hydroxylated monoclinic HfO2(-111), with 2.3 terminal OH and 2.3 bridging OH per nm², O atom (bonded to C and Al, and to Hf of the surface) of intact adsorbed AlMe2(OiPr), coverage 0.76 per nm² | HSE06 ΔSCF on r2SCAN+rVV10 geometries (remark: not checked against measurements) | O 1s BE shift (ref. O bound to C and Al in DMAI vapor) -0.42 eV
gas-phase reaction YMe3 + H2O → YMe2(OH) + CH4 | r2SCAN-D4//PBE0-D3(BJ) (remark: not checked against measurements) | 298 K reaction enthalpy -199.6 kJ mol⁻¹
additional molybdenum atom in the amorphous HfSiO4 matrix, charge 0, mean over cells' lowest sites | HSE06 on r2SCAN geometries (remark: not checked against measurements; a learned potential made the glass; charge or spin leaves the guest in some cells) | incorporation energy relative to an isolated Mo atom -1.54 eV
AlN, interstitial N, charge +2, spin 1/2, about C1 symmetry, nucleus: Al with 4 N at 1.86 to 1.90 Å, 4.46 Å from the atom with the most spin | DD-PBE0 on HSE06 geometries | ²⁷Al nuclear quadrupole coupling constant (NQCC) -4.17 MHz | Voronoi spin population of the atom 0.003 electrons